crystal  symmetry  functional  result
Ti<sub>2</sub>Se<sub>9</sub>  P-1, triclinic  r2SCAN+rVV10  NN Se–Se separation 2.32 Å; nearest-neighbour Ti–Se distance 2.58 Å
Ge<sub>2</sub>VF<sub>8</sub>  P-1, triclinic  r2SCAN+U+rVV10  nearest-neighbour V–F distance 1.75 Å; nearest-neighbour Ge–F distance 1.80 Å
C<sub>14</sub>H<sub>9</sub>Fe<sub>2</sub>O<sub>7</sub>PS<sub>2</sub>  P-1, triclinic  r2SCAN+rVV10  nearest-neighbour H–C distance 1.08 Å; nearest-neighbour C–O distance 1.14 Å; NN C–C separation 1.39 Å; nearest-neighbour P–O distance 1.49 Å; nearest-neighbour Fe–C distance 1.76 Å; nearest-neighbour C–S distance 1.81 Å
LaPdAs  P6<sub>3</sub>/mmc, hexagonal  r²SCAN  nearest-neighbour Pd–As distance 2.54 Å; nearest-neighbour La–As distance 3.24 Å
CsTaSiSe<sub>5</sub>  P-1, triclinic  r2SCAN+rVV10  nearest-neighbour Si–Se distance 2.25 Å; nearest-neighbour Ta–Se distance 2.45 Å; nearest-neighbour Cs–Se distance 3.61 Å
Cu<sub>7</sub>PSe<sub>6</sub>  Pna2<sub>1</sub>, orthorhombic  r²SCAN  nearest-neighbour P–Se distance 2.21 Å; nearest-neighbour Cu–Se distance 2.32 Å
SrY<sub>3</sub>Pt<sub>8</sub>  P3m1, trigonal  r²SCAN  NN Pt–Pt separation 2.69 Å; nearest-neighbour Y–Pt distance 3.15 Å; nearest-neighbour Sr–Pt distance 3.20 Å
CsKBe<sub>2</sub>Cl<sub>6</sub>  C2/c, monoclinic  r2SCAN+rVV10  nearest-neighbour Be–Cl distance 1.91 Å; nearest-neighbour K–Cl distance 3.13 Å; nearest-neighbour Cs–Cl distance 3.57 Å
Li2MgTi9O20  Pm  r²SCAN  nearest-neighbour Ti–O distance 1.76 Å; nearest-neighbour Li–O distance 1.93 Å; nearest-neighbour Mg–O distance 1.99 Å
Y16Mg3Rh4Al  R3m  r²SCAN  nearest-neighbour Y–Rh distance 2.81 Å; NN Mg–Mg separation 3.03 Å; nearest-neighbour Mg–Al distance 3.06 Å; nearest-neighbour Y–Al distance 3.23 Å; nearest-neighbour Y–Mg distance 3.35 Å
CaGa<sub>4</sub>O<sub>7</sub>  Pmn2<sub>1</sub>, orthorhombic  r²SCAN  nearest-neighbour Ga–O distance 1.81 Å; nearest-neighbour Ca–O distance 2.16 Å
AlIr2O6  P321  r²SCAN  nearest-neighbour Al–O distance 1.86 Å; nearest-neighbour Ir–O distance 1.96 Å
Pa2Os2In  P4/mbm  r²SCAN  nearest-neighbour Pa–Os distance 2.79 Å; nearest-neighbour Os–In distance 2.97 Å
Cu<sub>3</sub>As  Pm-3m, cubic  r²SCAN  nearest-neighbour Cu–As distance 2.62 Å; NN Cu–Cu separation 2.62 Å
NaAg2NiF6  P21/c  r2SCAN+U  nearest-neighbour Ni–F distance 1.99 Å; nearest-neighbour Na–F distance 2.21 Å; nearest-neighbour Ag–F distance 2.24 Å
Na<sub>2</sub>Mn<sub>2</sub>O<sub>3</sub>  P4<sub>3</sub>2<sub>1</sub>2, tetragonal  r2SCAN+U  nearest-neighbour Mn–O distance 1.98 Å; nearest-neighbour Na–O distance 2.30 Å